In8N3As5 (Pmm2), neutral V(In) center (site 2 of 5), 32-atom cell / HSE06 (remark: doubtful: the moment doesn't fit the electron count, so bands are partly filled on this k-mesh) / theoretical HOMO-LUMO energy gap ΔEHL: 0.000 eV / net spin magnetization integrated over the cell: 2 Bohr magnetons / highest spin magnetic moment among all atomic sites: 0.627 Bohr magnetons
SnC3Si12 (Fmm2) / r2SCAN / average distance between Sn and its 4 nearest neighbours: 2.467 Å